At the r2SCAN+rVV10 level, a lone W adatom at a square-microfaceted A step on Pd(111) (remark: this method missed its lab check on barriers; the adatom is metastable, as it's lower once it enters or rearranges the surface; the slab's magnetism may be an artefact) shows a step-edge diffusion barrier (hopping along the step's foot) of 1.008 eV.
At the r2SCAN+rVV10 level, a Mg monomer at a close-packed step on V(110) (remark: this method missed its lab check on barriers; the search for paths was incomplete; a saddle lies slightly off the traced path) shows a step-edge diffusion barrier (hopping along the step's foot) of 0.172 eV and an additional step-edge barrier for hopping down, taken as descent saddle energy minus terrace saddle energy of 0.910 eV.
At the PBEsol level, Co/Zr(0001) (single adatom, B step, triangular microfacet) (remark: the same calculation in r2SCAN+rVV10 missed its lab check on barriers; functionals disagree on its spin) shows a step-edge diffusion barrier (hopping along the step's foot) of 0.029 eV, an E_hop for descent over the step (from the upper edge) of 1.303 eV and an additional step-edge barrier for hopping down, taken as descent saddle energy minus terrace saddle energy of 0.911 eV.
According to r2SCAN+rVV10, a lone Co adatom at a square-microfaceted A step on Zn(0001) (remark: this method missed its lab check on barriers; the adatom is metastable, as it's lower once it enters or rearranges the surface) has a step-edge diffusion barrier (hopping along the step's foot) of 0.198 eV.